- Pd2Cu2InSnBi2 (space group P3m1), 1 + 1 superlattice: r2SCAN DOS near EF (about ±0.4 eV) 0.356 states/eV per atom
- Nb6IrAu (space group P-4m2), 2 + 2 superlattice: PBE DOS near EF (about ±0.4 eV) 0.959 states/eV per atom
- TlRbYb₂S₂Se₂ (space group R3m, rhombohedral), 2/2 superlattice: PBEsol DOS near EF (about ±0.4 eV) 1.345 states/eV per atom
- VMoS₂TeSe (space group P3m1, trigonal), 2/2 superlattice: LDA DOS near EF (about ±0.4 eV) 0.430 states/eV per atom, spin polarization around the Fermi energy -10.61 %, maximum local spin moment 0.577 μ_B
- body-centered tetragonal Sn (space group I4/mmm, tetragonal): LDA DOS near EF (about ±0.4 eV) 0.545 states/eV per atom, unscreened plasma energy averaged over polarisation directions 10.66 eV, in-plane Drude plasma frequency 10.78 eV, ħω_p,c 10.43 eV, orientationally averaged ρλ figure of merit 6.510 10⁻¹⁶ Ω m², resistivity–mean free path product in the basal plane 6.334 10⁻¹⁶ Ω m²
- C15 Zn₂Hf: PBEsol (remark: doubtful) DOS near EF (about ±0.4 eV) 0.911 states/eV per atom
- CoPd₃Se₂Te₂ (space group P3m1, trigonal): PBE DOS near EF (about ±0.4 eV) 0.700 states/eV per atom
- TiHfN₂ (space group P-6m2, hexagonal): SCAN DOS near EF (about ±0.4 eV) 0.254 states/eV per atom
- Mo6SiGe (space group Pm-3), 1 + 1 superlattice: LDA DOS near EF (about ±0.4 eV) 0.452 states/eV per atom
- SnPbGe2P2As2 (space group Cm), 1 + 1 superlattice: r2SCAN+SOC DOS near EF (about ±0.4 eV) 0.268 states/eV per atom
- MoB2 (space group P63/mmc): PW91 DOS near EF (about ±0.4 eV) 0.268 states/eV per atom
- MoHfN₂ (space group P-3m1, trigonal): optB88-vdW DOS near EF (about ±0.4 eV) 0.347 states/eV per atom
- WTaSi₂C₄ (space group I-4, tetragonal), 1/1 superlattice: PBE DOS near EF (about ±0.4 eV) 0.547 states/eV per atom
- WZrSSe₃ (space group P-3m1, trigonal), 2/2 superlattice: PBE DOS near EF (about ±0.4 eV) 0.256 states/eV per atom
- CrTiN₂ (space group P4/mmm, tetragonal): PBEsol DOS near EF (about ±0.4 eV) 0.456 states/eV per atom, spin polarization around the Fermi energy 12.31 %, maximum local spin moment 2.261 μ_B
- Sn₄Ni₇ (space group P-6m2, hexagonal): PBEsol DOS near EF (about ±0.4 eV) 0.598 states/eV per atom
- PdGe (space group P63/mmc): WC DOS near EF (about ±0.4 eV) 0.453 states/eV per atom
- Co₈RuPd (space group P2/m, monoclinic), 1/1 superlattice: optB86b-vdW DOS near EF (about ±0.4 eV) 1.299 states/eV per atom, spin polarization around the Fermi energy -36.64 %, maximum local spin moment 1.694 μ_B
- FeNiB2 (space group Pmc21): PBEsol DOS near EF (about ±0.4 eV) 0.404 states/eV per atom
- beta-W-type InNb₃: LDA DOS near EF (about ±0.4 eV) 1.353 states/eV per atom
- Ni₂PtCo (space group P2/m, monoclinic): PBE DOS near EF (about ±0.4 eV) 1.283 states/eV per atom, spin polarization around the Fermi energy -64.40 %, maximum local spin moment 1.816 μ_B
- In₂Ga₂P₂BiSb (space group P3m1, trigonal), 1/1 superlattice: PW91 DOS near EF (about ±0.4 eV) 0.243 states/eV per atom
- Ni₂PtRuSi₂Ge₂ (space group Pm, monoclinic), 1/1 superlattice: revPBE (remark: doubtful: it relaxed to a cell whose proportions differ from the given one's by over 8%) DOS near EF (about ±0.4 eV) 0.365 states/eV per atom
- Pt: WC (remark: doubtful) DOS near EF (about ±0.4 eV) 1.510 states/eV per atom